Calculated properties

Within RPBE+D3, hexagonal B4N3As (P-6m2) (fixed B4N3P cell) is found to have a computed bandgap of 0.3 eV. Within r²SCAN, monoclinic In4Ga3N3Sb4 (Cm) (at a pressure of 1.5 GPa) is found to have a volume of 22 A^3/atom. orthorhombic ordered AlP0.75Sb0.25 (Amm2) was studied in PET-OMAD-S (machine-learned potential), where its volume equals 22 A^3/atom. Within PBEsol, orthorhombic ordered ZnS0.5Se0.5 (Pmn21) ((010) in-plane biaxial strain of -0.8%) is found to have a computed bandgap of 1.5 eV.